At the DFT (LDA) level, B1 Ga1 N2 in Pmm2 (using the AlBN$_{2}$ cell parameters) shows a calculated VBM–CBM gap of 2.09 eV. According to GLLB-SC, ZrPtS4 in P2/m has a calculated VBM–CBM gap of 0.99 eV.